Computed values

| crystal | symmetry | system | method | remark | surface formation energy [J m⁻²] |
|---|---|---|---|---|---|
| tetragonal In3Ga2P5(100) slab | I-4m2, #119 | thickness t = 4.0 Å | DFT-PBEsol | - | 0.60 |
| tetragonal Au4Si(110) slab | I-42m, #121 | thickness t = 4.0 Å | DFT-PBEsol | - | 1.01 |
| orthorhombic MgZnO2(010) slab | Pmc2_1, #26 | thickness t = 11.2 Å | PET-OMat-S+D3(BJ) (machine-learned potential) | - | 1.53 |
| cubic CaPtPdIn(110) slab | F-43m, #216 | thickness t = 9.4 Å | DFT-HSE06 | doubtful: it includes the strain energy of another functional's geometry | 0.53 |
| orthorhombic Ti2VSi2Ge(100) slab | Cmmm, #65 | thickness t = 10.6 Å | DFT-HSE06 | doubtful: it includes the strain energy of another functional's geometry | 1.61 |
| tetragonal BaCaZn(110) slab | P4/mmm, #123 | thickness t = 8.2 Å | DFT-PBEsol | - | 0.49 |
| VMo2CrN4 | P-6m2 | (11-20) surface, 6.9 Å film | MACE-MPA-0 (machine-learned potential) | - | 2.03 |
| orthorhombic GaAlAs2(100) slab | Imm2, #44 | thickness t = 9.3 Å | mBEEF | doubtful: it includes the strain energy of another functional's geometry | 0.27 |
| tetragonal Ir3Rh2(110) slab | I4/mmm, #139 | thickness t = 7.6 Å | DFT-HSE06 | doubtful: it includes the strain energy of another functional's geometry | 3.24 |
| hexagonal CaCu2Ge(10-10) slab | P6_3/mmc, #194 | thickness t = 7.1 Å | HSEsol | doubtful: it includes the strain energy of another functional's geometry | 1.23 |
| tetragonal YRh2GaSi(100) slab | P4/nmm, #129 | thickness t = 4.1 Å | DFT-HSE06 | doubtful: it includes the strain energy of another functional's geometry | 1.57 |
| rhombohedral Au2CuZn4(0001) slab | R-3m, #166 | thickness t = 20.4 Å | DFT-HSE06 | doubtful: it includes the strain energy of another functional's geometry | 0.82 |
| monoclinic Pb5SnTe6(010) slab | C2/m, #12 | thickness t = 6.8 Å | BEEF-vdW | doubtful: it includes the strain energy of another functional's geometry | 0.45 |
| orthorhombic La2Ni2Zn(100) slab | Immm, #71 | thickness t = 8.6 Å | MACE-MPA-0 (machine-learned potential) | - | 0.94 |
| trigonal La3As2S(10-10) slab | P-3m1, #164 | thickness t = 11.1 Å | r2SCAN+SOC | doubtful: it includes the strain energy of another functional's geometry | 1.59 |
| tetragonal BaMgGa3(100) slab | I-4m2, #119 | thickness t = 9.0 Å | HISS | doubtful: it includes the strain energy of another functional's geometry | 0.81 |